First-principles data

At the r²SCAN level, a (110) slab of MoNi (approx. thickness: 11 Å, orientation: {100} (parent cubic basis), substitution: Pt for outermost Ni) shows an electronic DOS in a window of about ±0.2 eV centered on the Fermi energy of 0.975 states/eV per atom.
According to SevenNet-0 (machine-learned potential), ordered Hf0.5Zr0.5MoW (Imm2) has a shear sound speed (polycrystalline) of 1.835 km s⁻¹ and a Debye temperature from elastic wave velocities of 234.0 K.